Computed values

compound	symmetry	case	functional	remark	result
non-crystalline Hf2Si2O5N2	-	reaction Si-O + H2 → Si-H + H-O of one molecule with one Si-O bond, at one 1.59 Å bond picked as typical, with the attacked Si bonded to 2 O and 2 N, and the leaving O to 1 Si and 1 Hf at an angle of 171° to the bond, in the product	r2SCAN+rVV10	a learned potential made the glass; the attacked bond doesn't fully break	Si–O distance (attacked atom to leaving atom) 1.79 Å; distance between the attacked Si and the attacking H of the molecule 1.51 Å; distance between the attacking H of the molecule and the transferred H 3.11 Å; r(leaving O···transferred H) 0.98 Å
periclase (MgO)	-	Ga on the Mg site, total magnetic moment 1 μB for q = 0 and 0 μB for q = -1	HISS	one charge is never the lowest (negative U); this method missed its lab check	acceptor level (-/0) above Ev 6.19 eV; acceptor level (-/0) below Ec 1.62 eV
Ru(0001) with 0.25 ML of O in hcp hollows, (2×2)	-	band of the symmetric Ti-N stretch of N bonded to two C and Ti (one mode per cell) at the reacting site after the step Ti(NMe2)4 → Ti(NMe2)3* + NMe2*, cell area 1.0 nm²	r2SCAN+rVV10	the product may have lower forms	average length of the stretching bonds 1.930 Å; Cartesian interatomic force constant along the bond 13.8 eV/Å²; weight of the assigned motion in the band 34 %
amorphous In-Zn-O with In:Zn = 1:2	-	O atom (bonded to 4 Zn; 3.05 Å from the defect) at an O vacancy with two H 4.1 and 4.2 Å away (charge 0; as two H on metals; the missing O was bonded to 4 In; the metals nearest to the vacant site are In at 2.3 Å, In at 2.6 Å, In at 2.6 Å, In at 2.8 Å and Zn at 3.0 Å)	HSE06 on r2SCAN geometries	such values missed their lab check; a learned potential made the glass	C_Q (e²qQ/h) of ¹⁷O 2.73 MHz
Ta(NMe2)5 adsorbed on bare monoclinic HfO2(001)	-	molecularly adsorbed at 0.95 per nm²	rev-vdW-DF2//r2SCAN+rVV10	not checked against measurements; partly dissociated, with a bond stretched by over 18%; the clean slab may have lower forms; at best metastable, as a reacted form is lower in r2SCAN+rVV10	E_ads (negative for stable adsorption) -2.08 eV
clean Ag(100) surface	-	recoil ejection of Ag from the surface, single trajectory, 3.781 eV recoil of the topmost Ag atom along the outward surface normal, 8 Ag–Ag bonds to the substrate, cell area 1.33 nm², T = 0 K	r2SCAN molecular dynamics	-	magnetisation integrated within the Ag's atomic spheres at t = 204.38 fs 0.00 Bohr magnetons; magnetisation integrated within the Ag's atomic spheres at t = 264.38 fs 0.29 Bohr magnetons
amorphous In-Ga-Zn-O (In:Ga:Zn = 3:1:1)	-	Zn atom (with a share of the trapped electrons; neighbours O at 1.98, 1.99 and 2.04 Å; nearest metal In at 2.57 Å; 1.54 Å from the defect) at an O vacancy (charge 0; the missing O was bonded to 2 In and 2 Zn; nearest metals Zn at 1.5 Å, In at 1.9 Å, In at 2.3 Å, Zn at 2.3 Å and Zn at 3.5 Å)	r2SCAN ΔSCF	not checked against measurements; a learned potential made the glass; it may ionize in a larger cell	Zn 2p XPS binding energy shift vs. the mean over Zn atoms in the defect-free film 0.01 eV
the gas-phase protolysis PtCl2(CO)2 + CH3C(O)OH → Pt(CH3C(O)O)Cl(CO)2 + HCl	-	-	ωB97X-D3(BJ)	-	entropy change at 298 K and 1 bar from the separated reactants to the singlet activated complex of step 2 of 2 -173.0 J/(mol K); change in zero-point energy from the free reactants to the transition state of step 2 of 2 on the singlet surface -11.9 kJ mol⁻¹
amorphous Ga-Zn oxide (Ga:Zn = 1:2)	-	O atom (bonded to 1 Ga and 3 Zn; 3.79 Å from the defect) at an O vacancy holding two H (charge 0; as two H on metals; the missing O was bonded to 1 Ga and 3 Zn; nearest metals Zn at 2.0 Å, Ga at 2.2 Å, Zn at 2.3 Å, Zn at 2.3 Å and Ga at 3.3 Å)	HSE06 on r2SCAN geometries	such values missed their lab check; a learned potential made the glass	C_Q (e²qQ/h) of ¹⁷O -2.74 MHz
RuTi	Pm-3m	Rh on Ru's site	PBEsol on r2SCAN geometries	not checked against measurements	solution energy of Rh relative to bulk Rh and bulk Ru -0.09 eV
amorphous In-Ga-O with In:Ga = 1:5	-	O atom (bonded to 1 In and 2 Ga; 3.15 Å from the defect) at an O vacancy (charge +2; the missing O was bonded to 1 In and 2 Ga; nearest metals Ga at 2.1 Å, In at 2.3 Å, Ga at 3.1 Å, Ga at 3.5 Å and In at 3.6 Å)	HSE06 on r2SCAN geometries	such values missed their lab check; a learned potential made the glass; the sign means little, as η is near 1	C_Q (e²qQ/h) of ¹⁷O 5.75 MHz
W-doped Σ17(410)[001] symmetric tilt grain boundary in fcc Cu	-	one solute per 0.79 nm² of GB, occupying the most loosely packed Cu site	r²SCAN	this method missed its lab check	energy change on moving the solute from a substitutional site in bulk Cu to the segregation site -0.70 eV